Relaxed structures from a DFT study of Ru(EtCp)2 adsorbed on amorphous HfO2 with 6.7 OH per nm²

They can include metastable forms and reference structures, such as a clean host or a free molecule. Learned potentials proposed many of the starting structures, and made any amorphous part.

A slab (C14H32Hf28O63Ru), relaxed in r2SCAN+rVV10 with the first 49 atoms held:
138
Lattice="11.0452 0 0 -0.3012 10.8186 0 0 0 37" pbc="T T F"
H 3.936 6.808 5
O 4.146 7.473 5.655
H 0.503 1.544 6.021
H 2.618 3.776 6.006
O 1.034 0.885 6.479
O 1.971 3.436 6.627
H 6.892 8.544 6.691
O 1.544 9.102 6.869
O 9.528 8.735 7.066
Hf 3.057 7.979 7.209
H 4.377 10.627 7.22
O 2.018 6.307 7.3
O 4.565 9.685 7.311
O 6.901 8.257 7.61
Hf -0.088 9.996 7.559
O 10.165 4.413 7.75
Hf 2.333 1.742 7.914
O 4.261 1.958 7.916
Hf 1.026 4.792 7.981
H 6.879 6.044 7.958
O 9.872 0.572 8.287
O 6.962 5.309 8.578
O 7.571 2.533 8.751
Hf 8.725 8.243 8.782
O 1.72 0.124 8.932
Hf 5.617 9.168 9.042
O 1.548 3.061 9.13
Hf 8.717 4.309 9.109
O 3.958 7.954 9.117
Hf 5.618 2.347 9.356
O 9.403 6.454 9.389
O 10.53 9.066 9.431
O 5.564 0.263 9.567
Hf 8.797 1.012 9.78
O 7.66 9.826 9.836
O 0.983 5.385 9.872
O 5.046 4.194 9.951
O 6.887 7.56 9.973
O 9.74 2.813 10.215
Hf 6.206 5.764 10.69
O 1.466 8.172 10.661
Hf 0.733 10.249 10.7
Hf -0.152 6.857 10.828
Hf 0.517 3.438 10.92
O 7.726 4.499 10.956
O 4.279 2.079 11.061
O 6.846 1.814 11.203
Hf 3.387 7.977 11.179
O 5.192 9.052 11.168
O 9.96 0.164 11.26
O 0.982 1.479 11.341
O 4.173 6.112 11.329
O 2.798 10.178 11.546
Hf 5.15 0.298 11.634
O 10.306 5.039 11.604
Hf 7.386 8.697 11.743
Hf 4.024 4.003 11.769
O 9.408 8.091 11.793
O 2.087 3.871 12.166
O 6.731 6.889 12.465
O 6.692 10.458 12.487
Hf 7.486 3.13 12.595
O 5.773 4.236 12.608
O 0.456 9.904 12.73
O 0.394 6.872 12.924
Hf 10.791 1.065 12.991
O -0.071 3.155 13.237
O 3.021 8.113 13.241
O 8.86 1.725 13.256
O 4.429 0.163 13.527
Hf 10.232 5.152 13.593
O 8.276 4.724 13.755
Hf 10.167 8.593 13.756
O 7.945 8.762 13.838
Hf 2.253 10.088 13.762
H 5.807 4.868 13.911
O 3.216 5.199 14.017
Hf 7.913 0.123 14.14
O 1.565 1.224 14.082
O 6.577 1.865 14.103
Hf 1.863 3.33 14.17
O 3.896 2.85 14.291
Hf 7.43 6.697 14.371
Hf 1.942 6.798 14.38
O 9.633 10.521 14.389
O 9.467 6.841 14.631
O 0.767 5.053 14.824
O 5.893 5.312 14.832
O 0.999 8.621 14.866
Hf 4.934 1.338 15.09
H 8.351 2.792 15.547
O 3.122 10.687 15.712
O 6.216 10.66 15.677
Hf 4.212 4.671 15.804
H 6.111 9.721 15.928
O 6.633 7.638 15.96
O 2.989 6.467 16.164
O 2.396 3.566 16.255
C 8.863 3.255 16.374
H 6.035 7.126 16.528
H 2.526 10.727 16.464
O 5.172 2.84 16.578
H 10.686 1.978 16.672
H 1.709 4.095 16.681
H 7.532 4.998 16.822
C 10.098 2.84 16.96
C 8.432 4.442 17.048
H 3.189 6.923 16.985
H 9.179 10.707 16.974
H 5.975 2.921 17.117
O 4.946 5.542 17.481
H 9.742 9.137 17.538
H 8.018 9.483 17.518
C 9 9.92 17.71
H 6.754 0.499 18.046
C 10.415 3.77 18
C 9.391 4.77 18.057
H 5.587 5.118 18.058
H 7.516 6.888 18.335
Ru 8.538 2.785 18.48
H 9.988 6.756 18.455
H 0.235 3.727 18.648
C 7.215 1.075 18.835
C 9.391 5.976 18.943
C 9.112 10.479 19.122
C 8.001 6.523 19.242
H 5.683 2.652 19.284
H 10.139 10.801 19.317
C 8.496 0.808 19.416
C 6.661 2.232 19.471
H 7.372 5.745 19.683
H 8.904 9.681 19.846
H 9.911 5.728 19.873
H 8.052 7.355 19.946
C 8.723 1.814 20.411
C 7.598 2.69 20.447
H 9.607 1.889 21.029
H 7.471 3.537 21.104

A slab (C14H32Hf28O63Ru), relaxed in r2SCAN+rVV10 with the first 49 atoms held:
138
Lattice="11.0452 0 0 -0.3012 10.8186 0 0 0 37" pbc="T T F"
H 3.936 6.808 5
O 4.146 7.473 5.655
H 0.503 1.544 6.021
H 2.618 3.776 6.006
O 1.034 0.885 6.479
O 1.971 3.436 6.627
H 6.892 8.544 6.691
O 1.544 9.102 6.869
O 9.528 8.735 7.066
Hf 3.057 7.979 7.209
H 4.377 10.627 7.22
O 2.018 6.307 7.3
O 4.565 9.685 7.311
O 6.901 8.257 7.61
Hf -0.088 9.996 7.559
O 10.165 4.413 7.75
Hf 2.333 1.742 7.914
O 4.261 1.958 7.916
Hf 1.026 4.792 7.981
H 6.879 6.044 7.958
O 9.872 0.572 8.287
O 6.962 5.309 8.578
O 7.571 2.533 8.751
Hf 8.725 8.243 8.782
O 1.72 0.124 8.932
Hf 5.617 9.168 9.042
O 1.548 3.061 9.13
Hf 8.717 4.309 9.109
O 3.958 7.954 9.117
Hf 5.618 2.347 9.356
O 9.403 6.454 9.389
O 10.53 9.066 9.431
O 5.564 0.263 9.567
Hf 8.797 1.012 9.78
O 7.66 9.826 9.836
O 0.983 5.385 9.872
O 5.046 4.194 9.951
O 6.887 7.56 9.973
O 9.74 2.813 10.215
Hf 6.206 5.764 10.69
O 1.466 8.172 10.661
Hf 0.733 10.249 10.7
Hf -0.152 6.857 10.828
Hf 0.517 3.438 10.92
O 7.726 4.499 10.956
O 4.279 2.079 11.061
O 6.846 1.814 11.203
Hf 3.387 7.977 11.179
O 5.192 9.052 11.168
O 9.969 0.16 11.252
O 0.987 1.48 11.34
O 4.174 6.113 11.331
O 2.8 10.179 11.55
Hf 5.15 0.298 11.635
O 10.3 5.04 11.599
Hf 7.382 8.698 11.746
Hf 4.027 4 11.772
O 9.406 8.092 11.79
O 2.087 3.881 12.161
O 6.736 6.886 12.469
O 6.688 10.461 12.491
Hf 7.487 3.129 12.601
O 5.776 4.245 12.609
O 0.458 9.905 12.728
O 0.391 6.873 12.923
Hf 10.793 1.061 12.982
O 8.862 1.72 13.235
O -0.073 3.155 13.227
O 3.016 8.113 13.244
O 4.438 0.156 13.533
Hf 10.226 5.155 13.586
Hf 10.16 8.593 13.748
O 8.281 4.704 13.787
O 7.94 8.764 13.836
Hf 2.253 10.091 13.764
H 5.8 4.873 13.92
O 3.203 5.208 14.022
Hf 7.915 0.137 14.14
O 1.564 1.225 14.077
O 6.582 1.882 14.108
Hf 1.861 3.331 14.16
O 3.892 2.855 14.269
Hf 7.419 6.706 14.379
Hf 1.931 6.805 14.381
O 9.63 10.513 14.378
O 9.458 6.842 14.623
O 0.749 5.045 14.825
O 5.886 5.315 14.841
O 0.993 8.629 14.865
Hf 4.933 1.349 15.086
H 10.114 2.221 15.606
O 3.113 10.709 15.716
O 6.238 10.702 15.704
Hf 4.194 4.683 15.809
O 6.607 7.671 15.944
H 6.139 9.769 15.98
H 7.611 3.827 16.063
O 2.96 6.47 16.173
O 2.368 3.574 16.25
H 8.884 1.283 16.427
H 6 7.169 16.509
H 2.497 10.788 16.451
C 9.767 1.914 16.601
O 5.108 2.845 16.578
H 1.692 4.136 16.648
H 0.026 0.206 16.706
C 8.245 3.993 16.922
H 3.148 6.925 16.997
H 5.845 2.937 17.209
C 10.854 1.103 17.288
C 9.323 3.142 17.329
H 0.729 1.688 17.369
O 4.916 5.54 17.492
H 7.554 5.98 17.715
C 8.218 5.132 17.789
H 5.608 5.105 18.004
H 7.961 10.688 17.955
H 10.546 0.804 18.292
C 9.945 3.752 18.461
H 5.93 1.108 18.572
C 9.265 4.976 18.746
H 6.748 9.766 18.83
H 8.434 9.264 18.883
C 7.775 10.134 18.874
Ru 7.861 3.324 18.975
H 10.783 3.351 19.011
C 6.353 1.754 19.326
H 4.932 3.491 19.362
H 9.503 5.665 19.541
C 5.828 3.02 19.742
C 8.302 0.188 20.102
C 7.511 1.46 20.109
H 9.364 0.429 20.21
C 6.666 3.518 20.785
C 7.703 2.561 21.004
H 7.733 10.439 21.002
H 6.536 4.451 21.311
H 8.499 2.643 21.73
